Calculated properties

## MgO6Si2Zn in R3, #146
rSCAN results
remark: doubtful: it includes the strain energy of another functional's geometry
energy relative to the composition-weighted average of ZnSiO3 and MgSiO3 in their R32 forms: -8.378 meV atom⁻¹